{"formula": "Ni3IrSe8", "sg": "R-3", "xc": "r2SCAN", "largest atomic moment [μB]": 1.04, "magnetisation [T]": 0.00, "size of the spin polarisation at Fermi level [%]": 0.00, "lead of parallel spins over the best other order [meV per magnetic atom]": -100}
{"formula": "V5W3O20", "sg": "P1", "xc": "r2SCAN+U", "remark": "the magnetic order is undecided", "largest atomic moment [μB]": 0.69, "magnetisation [T]": 0.10, "lead of parallel spins over the best other order [meV per magnetic atom]": 0.0}
{"formula": "CoIr3Be4", "sg": "Im-3m", "xc": "r2SCAN", "largest atomic moment [μB]": 1.38, "magnetisation [T]": 0.00, "size of the spin polarisation at Fermi level [%]": 0.00, "lead of parallel spins over the best other order [meV per magnetic atom]": -98}
{"formula": "Mn11CrSe12", "sg": "C2/m", "xc": "HSE06", "largest atomic moment [μB]": 4.46, "magnetisation [T]": 0.02, "lead of parallel spins over the best other order [meV per magnetic atom]": -112}
{"formula": "Mo3Co2AsN", "sg": "Fd-3m", "xc": "r2SCAN", "largest atomic moment [μB]": 1.13, "magnetisation [T]": 0.34, "size of the spin polarisation at Fermi level [%]": 0.00, "lead of parallel spins over the best other order [meV per magnetic atom]": 24}
{"formula": "ScTiSb", "sg": "P4/nmm", "xc": "r2SCAN+rVV10", "largest atomic moment [μB]": 0.65, "magnetisation [T]": 0.00, "size of the spin polarisation at Fermi level [%]": 0.00, "lead of parallel spins over the best other order [meV per magnetic atom]": -18}
{"formula": "CaGdTl2", "sg": "P4/mmm", "xc": "r2SCAN", "largest atomic moment [μB]": 7.33, "magnetisation [T]": 0.00, "size of the spin polarisation at Fermi level [%]": 0.00, "lead of parallel spins over the best other order [meV per magnetic atom]": -42}
{"formula": "orthorhombic dysprosium orthoferrite", "xc": "r2SCAN+U", "remark": "4f moments left out", "largest atomic moment [μB]": 3.93, "magnetisation [T]": 0.00, "lead of parallel spins over the best other order [meV per magnetic atom]": -207, "measured": "saturation magnetisation = 0.0128 T (orthoferrite, weak net moment of canted antiferromagnet)"}